Simulation summary

Calculations on ZnCd₂Te₃ in No. 9 with HSE06 yield a computed bandgap of 1.8 eV. Calculations on Th₃CaN₄ in No. 65 with r²SCAN+rVV10 yield a computed bandgap of 0.0 eV. Calculations on V₂MgO₅ in No. 63 with PBEsol+DMFT at 600 K, paramagnetic yield a highest DMFT-calculated instantaneous local moment along the quantization axis of 1.59 μB, a largest long-time local moment (z component, paramagnetic DMFT) of 1.02 μB and an Eg (DMFT, paramagnetic) of 0.97 eV. With r2SCAN, we obtain for Cr₂Ta₂C₃ in No. 12 a D_calc of 10.76 g/cm^3, an energy above the lowest-energy combination of other phases of -1 meV atom⁻¹, a cohesive energy (E_coh) of 6.93 eV atom⁻¹ and a D(EF) of 0.35 per eV per atom. With r2SCAN, we obtain for Al₂Sr₂SiO₇ in No. 4 a shear modulus G of 57 GPa and an elastic modulus of 144 GPa. In the lab, GaP0.5As0.5 (alloy, F-43m) shows a band gap of 2.05 eV. Calculations on CuPt-ordered Ga₂AsP with HSE06 yield a computed bandgap of 1.9 eV. With r²SCAN+rVV10, we obtain for SnZr in No. 225 an E_form of -0.5 eV atom⁻¹. With the RPA on the volume (on r²SCAN's orbitals), we obtain for MoHfSi in No. 62 a RPA equilibrium volume of 16.36 Å3/atom. With r2SCAN, we obtain for L10-ordered IrMn a total magnetic moment per atom of 0.0 μB per atom. With r2SCAN, we obtain for cubic Y2O3 in Ia-3 a total magnetic moment per atom of 0.0 μB per atom. With r2SCAN, we obtain for an AlYCO(202̄1) slab in No. 186 (remark: may be polar) an E_surf of 1.7 J/m2. With r2SCAN, we obtain for CrThB₄ in No. 55 a B0 of 214 GPa. Calculations on La₅O₂NS₄ in No. 12 with a photovoltaic cell's simulation (drift-diffusion, with HSE06's gap and AMSET on r²SCAN's bands) yield a monochromatic cell efficiency η at 520 nm of 0.00 %. With r²SCAN+U, we obtain for a Ga₂MnF₆(010) slab in No. 15 an E_surf of 0.4 J/m2. With r²SCAN+rVV10, we obtain for K₂PbO₆H₆ in No. 148 a D_calc of 4.04 g/cm^3, an energy above the lowest-energy combination of other phases of -28 meV atom⁻¹ and a cohesive energy (E_coh) of 3.71 eV atom⁻¹. Calculations on In₄Y₂Ba₆O₁₅ in No. 13 with HSE06 yield a computed minimum vertical gap between the valence and conduction bands of 3.46 eV.